DFT results

r2SCAN run on ordered Al0.5In0.5Ni in P6_3/mmc, hexagonal finished: theoretical energy gap = 0.00 eV